Computed values

Within r²SCAN+rVV10, CsAuI₂Br₂ (#14) is found to have an electron effective mass along an axis tilted 15 degrees from [101] of 1.6 m₀, an electron effective mass along an axis tilted 6 degrees from [10−1] of 2.8 m₀ and a me* along b of 6.3 m₀.

Dy-123 (dysprosium barium copper oxide) was studied in HSE06 (remark: 4f levels left out), where its calculated energy gap equals 0.00 eV.

Within r2SCAN, CrFe₂AlB₄ (#47) is found to have a density of states at the Fermi level of 0.32 per eV per atom.

LaRhSbO₆ (#149) was studied in r2SCAN, where its me* equals 7.20 m₀.

Within r²SCAN+rVV10, RbAcAu2Sb2 (P-3m1) is found to have a N(EF) including spin-orbit coupling of 0.14 per eV per atom.

Within r2SCAN, Y₆C₃S₂ (#12) is found to have a mean Bader charge on yttrium atoms of 1.71 e, a mean Bader charge on carbon atoms of -2.37 e and a mean Bader charge on sulfur atoms of -1.58 e.

Within r2SCAN, Y₃Cu₂In (#123) (remark: metallic, and in good metals electrons carry most of the heat) is found to have a B/G of 2.04, a longitudinal wave speed cL of 4.32 km s⁻¹, a transverse elastic wave velocity vt of 2.35 km s⁻¹, an average sound speed v_avg of 2.62 km s⁻¹, a Debye temperature (ΘD) of 276 K and a minimal lattice thermal conductivity (k_min) of 0.63 W/(m K).

CaBi₅ (#65) was studied in r²SCAN+rVV10, where its mean Bader charge on calcium atoms equals 1.36 e and its mean Bader charge on bismuth atoms equals -0.27 e.

C₉H₁₂ClN₃O₃Zn (#2) was studied in r²SCAN+rVV10, where its calculated energy gap equals 2.46 eV.

Within r2SCAN, Mn₆FeSnN₂ (#123) is found to have a mean atoms-in-molecules (AIM) basin volume for Mn of 11.8 Å^3, a mean atoms-in-molecules (AIM) basin volume for Fe of 15.7 Å^3, a mean atoms-in-molecules (AIM) basin volume for Sn of 22.8 Å^3 and a mean atoms-in-molecules (AIM) basin volume for N of 9.9 Å^3.

MnRh₅Ir₂ (#139) was studied in r2SCAN, where its N(EF) including spin-orbit coupling equals 0.95 per eV per atom and its cohesion energy calculated with SO coupling equals 5.41 eV per atom.

Within r2SCAN, Co₂Zn₃Ga₇ (#15) is found to have a density of states at the Fermi level of 0.36 per eV per atom.

BaSn₄ (#139) was studied in r2SCAN, where its shortest Sn–Sn distance equals 2.93 Å and its nearest-neighbour bond length d(Ba–Sn) equals 3.70 Å.

Within r2SCAN, Ru₅Ga₄Ge (#123) is found to have a bulk modulus B of 227 GPa.

FePt₅ (#189) was studied in r2SCAN, where its mean atoms-in-molecules (AIM) basin volume for Fe equals 9.8 Å^3 and its mean atoms-in-molecules (AIM) basin volume for Pt equals 16.0 Å^3.

NaTlIn₂Br₈ (#155) was studied in r²SCAN+rVV10, where its EFG Vzz (Na) equals -0.39 ×10²¹ V/m², its EFG asymmetry parameter η at the Na site equals 0.00, its magnitude of CQ(Na) equals 0.976 MHz, its highest ν_NQR(Na) equals 0.488 MHz, its EFG Vzz (Tl) equals -1.49 ×10²¹ V/m² and its EFG asymmetry parameter η at the Tl site equals 0.00.